Simulation summary

ωB97M-V//ωB97X-D3(BJ) run on gaseous Mo(cod)⁺, quartet, cation of: (1,5-cyclooctadiene)molybdenum (remark: a ground state's spin is unsure) finished: doublet–quartet electronic energy gap (E_D − E_Q) = 0.06 eV
PBE0-D3(BJ)//ωB97X-D3(BJ) run on gaseous IrF2, name: iridium difluoride (remark: the doublet is spin-contaminated, so the true gap may differ much) finished: doublet–quartet electronic energy gap (E_D − E_Q) = 0.34 eV
PBE0-D3(BJ)//ωB97X-D3(BJ) run on gaseous RuCl(CO), name: carbonylchlororuthenium (remark: a ground state's spin is unsure) finished: doublet–quartet electronic energy gap (E_D − E_Q) = 0.23 eV
B2GP-PLYP-D3(BJ)//ωB97X-D3(BJ) run on gaseous WFCl2, name: dichlorofluorotungsten (remark: the doublet is spin-contaminated, so the true gap may differ much) finished: doublet–quartet electronic energy gap (E_D − E_Q) = 0.37 eV
B2GP-PLYP-D3(BJ)//ωB97X-D3(BJ) run on gaseous Mo(O)Me, name: methyloxomolybdenum (remark: the doublet is spin-contaminated, so the true gap may differ much) finished: doublet–quartet electronic energy gap (E_D − E_Q) = 0.45 eV
ωB97M-V//ωB97X-D3(BJ) run on gaseous TaHCl2⁻, quartet, anion of: dichlorohydridotantalum (remark: a ground state's spin is unsure) finished: doublet–quartet electronic energy gap (E_D − E_Q) = 0.06 eV
ωB97M-V//ωB97X-D3(BJ) run on gaseous W(NtBu)⁻, quartet, anion of: (tert-butylimido)tungsten (remark: the doublet is spin-contaminated, so the true gap may differ much) finished: doublet–quartet electronic energy gap (E_D − E_Q) = 0.39 eV
B2GP-PLYP-D3(BJ)//ωB97X-D3(BJ) run on gaseous MoCl3I⁻, quartet, anion of: trichloroiodomolybdenum (remark: the doublet is spin-contaminated, so the true gap may differ much) finished: doublet–quartet electronic energy gap (E_D − E_Q) = 0.47 eV
B2GP-PLYP-D3(BJ)//ωB97X-D3(BJ) run on gaseous NiOCl, name: chlorooxonickel (remark: the doublet is spin-contaminated, so the true gap may differ much) finished: doublet–quartet electronic energy gap (E_D − E_Q) = 0.14 eV
r2SCAN-D4//ωB97X-D3(BJ) run on gaseous W(OH)2⁻, quartet, anion of: dihydroxotungsten (remark: the doublet is spin-contaminated, so the true gap may differ much) finished: doublet–quartet electronic energy gap (E_D − E_Q) = 0.18 eV
ωB97M-V//ωB97X-D3(BJ) run on gaseous RuOCl, name: chlorooxoruthenium (remark: a ground state's spin is unsure) finished: doublet–quartet electronic energy gap (E_D − E_Q) = -0.06 eV
ωB97M-V//ωB97X-D3(BJ) run on gaseous IrCp(OH2)⁻, quartet, in loosely held pieces, anion of: aqua(cyclopentadienyl)iridium finished: doublet–quartet electronic energy gap (E_D − E_Q) = 0.26 eV